Computed values

We ran LAK on r2SCAN geometries on an O atom (bonded to 2 In, 1 Ga and 1 Zn; 3.66 Å from the defect) at an O vacancy (charge 0; the missing O was bonded to 2 In and 1 Ga; nearest metals In at 1.7 Å, In at 1.8 Å, Ga at 2.4 Å, Ga at 3.5 Å and In at 3.7 Å) in a-InGaZnO4 cooled at a rate of 270 × 10¹² K/s (remark: such values missed their lab check; a learned potential made the glass; includes a lasting rearrangement of the glass) and found that its C_Q (e²qQ/h) of ¹⁷O is 1.99 MHz.